Y₄Sn₂C in I4/mmm, (001) slab | learned potential, on a structure that it relaxed and DFT didn't | E_ads(N) from an ML potential on its own relaxed geometry without DFT relaxation: -0.41 eV
YCoNi in Imma, (101) surface | learned potential, on a structure that it relaxed and DFT didn't | E_ads(N) from an ML potential on its own relaxed geometry without DFT relaxation: -1.59 eV
ZrIrSn in P-62m, (11-21) slab | learned potential, on a structure that it relaxed and DFT didn't | E_ads(N) from an ML potential on its own relaxed geometry without DFT relaxation: -1.08 eV
Rh7Ir2Au in P4/mmm, (001) surface | learned potential, on a structure that it relaxed and DFT didn't | E_ads(N) from an ML potential on its own relaxed geometry without DFT relaxation: 0.88 eV | E_ads(O) from an ML potential on its own relaxed geometry without DFT relaxation: 1.55 eV | ΔΔE_ads(N − O) with both relaxation and energies from a machine-learning interatomic potential and no DFT relaxation: -0.67 eV
LaIr₂As₂ in P4/nmm, (100) slab | learned potential, on a structure that it relaxed and DFT didn't | E_ads(N) from an ML potential on its own relaxed geometry without DFT relaxation: -0.16 eV | E_ads(O) from an ML potential on its own relaxed geometry without DFT relaxation: -0.90 eV | ΔΔE_ads(N − O) with both relaxation and energies from a machine-learning interatomic potential and no DFT relaxation: 0.73 eV
LaIr₂P₂ in P4/nmm, (100) slab | learned potential, on a structure that it relaxed and DFT didn't | E_ads(N) from an ML potential on its own relaxed geometry without DFT relaxation: -0.40 eV | E_ads(O) from an ML potential on its own relaxed geometry without DFT relaxation: -0.84 eV | ΔΔE_ads(N − O) with both relaxation and energies from a machine-learning interatomic potential and no DFT relaxation: 0.43 eV
LaPdIn in P-62m, (11-21) surface | learned potential, on a structure that it relaxed and DFT didn't | E_ads(N) from an ML potential on its own relaxed geometry without DFT relaxation: -0.72 eV
CeIr2Zn2 in I4/mmm, (112) surface | learned potential, on a structure that it relaxed and DFT didn't | E_ads(N) from an ML potential on its own relaxed geometry without DFT relaxation: 0.44 eV | E_ads(O) from an ML potential on its own relaxed geometry without DFT relaxation: -0.67 eV | ΔΔE_ads(N − O) with both relaxation and energies from a machine-learning interatomic potential and no DFT relaxation: 1.11 eV